Calculated properties

We ran r²SCAN+rVV10 on LaSb5O12(10-11) deposited on InN(10-10) and found that its work of separation is 0.91 J/m², its shortest distance across is 2.16 Å and its interface dipole is 1.39 eV.